First-principles data

Compound, Symmetry, System, Theory, Remark, Result, measured
HgSi2O4, F-43m, (2 1 1)-oriented surface, r2SCAN, may be polar, E_surf 1.3 J m⁻², -
Ga3Hg33LiSe36, P31m, (10-10)-oriented surface, r2SCAN+rVV10, -, E_surf 0.3 J m⁻², -
V2Ti2Rh2N3, P-3m1, -, r2SCAN, -, volume 11 A^3/atom, -
MoO5P, P4/n, -, r2SCAN, -, ρ 4.18 g cm⁻³; energy above the lowest-energy combination of other phases 12 meV atom⁻¹; atomization energy per atom 5.55 eV per atom, "density 4.06 g/cm³ (single crystal, directly measured density)"
Al4SbAs3, P6_3mc, -, r2SCAN+rVV10, -, rigidity modulus 40 GPa; Young's modulus 100 GPa, -
Ca2Ba6As2Te5, R-3m, -, r2SCAN+rVV10, -, rigidity modulus 20 GPa; Young's modulus 50 GPa, -
YSb5O14, P2_1, -, r2SCAN, -, magnetic moment 0.0 Bohr magnetons per atom, -
SiB3, Imma, -, r2SCAN, -, ρ 2.47 g cm⁻³; energy above the lowest-energy combination of other phases -43 meV atom⁻¹; atomization energy per atom 5.85 eV per atom, density 2.52 g/cm³ (orthorhombic)